Calculated properties

At the SCAN level, the (100) surface plane of GaAl4Sb5 (Imm2) (t_film = 8.7 Å) shows an ionization energy of 5.0 eV.